Calculated properties

[optB88-vdW] hexagonal GaRu3 [P63/mmc, #194], (0001) surface plane, 8.6 Å film (remark: doubtful: it includes the strain energy of another functional's geometry): surface energy γ = 1.72 J m-2
[PBEsol] cubic GeRu [Pm-3m, #221], palladium substituting for ruthenium, 1 in 16 (remark: doubtful): total spin magnetic moment of the cell = 0.194 Bohr magnetons, largest on-site spin moment = 0.063 Bohr magnetons
[r2SCAN] orthorhombic MoSi6W2 [C222, #21], neutral vacant tungsten site, 36-atom cell, from the pure elements (remark: doubtful: it includes the strain energy of another functional's geometry): formation energy = 2.53 eV
[LDA] hexagonal SeTeW [P-6m2, #187], indium substituting for tungsten (next to 6 Se), 1 in 8 (remark: doubtful: it includes the strain energy of another functional's geometry): substitution energy E_sub = 3.39 eV
[PBE+D3] MgZnO2 [Pmmn], N substituting for O (next to 2 Mg and 4 Zn), under -2% of biaxial strain in the (010) plane, 1 in 16 (remark: doubtful: it includes the strain energy of another functional's geometry): substitution energy E_sub = 4.81 eV
[PBE] clinoenstatite-type magnesium metagermanate, (001) surface plane, 5.1 Å film: surface energy γ = 1.05 J m-2
[PBE0@PBE] orthorhombic hafnium(IV) silicate [Cmmm, #65]: computed band gap = 4.43 eV [experiment: HfSiO4 (amorphous): band gap = 6.0 eV]
[PBE] cubic barium yttrium niobate [Fm-3m, #225], (110) surface plane, 12.0 Å film: electron affinity χ = 2.69 eV